First-principles data

According to DFT-r2SCAN, Ba5RhAu2 [Pbam] has an ω_p of 2.23 eV, a root-mean-square Fermi velocity of 3.09 ×10⁵ m/s, a ρλ of 32.5 ×10⁻¹⁶ Ω m², a minimum unscreened plasma frequency of 1.89 eV, a Drude plasma energy (maximum over directions) of 2.43 eV and a resistivity–mean free path product along the best axis of 28.4 ×10⁻¹⁶ Ω m².